{"formula": "Zr2Nb3CrN6", "sg": "P3m1", "case": "spins alternating (0001) planes", "xc": "DFT-PBEsol", "volume [Å³ per atom]": 11}
{"formula": "AlB₃As₄", "sg": "R3m, #160", "xc": "DFT-PBEsol", "theoretical band gap [eV]": 0.0}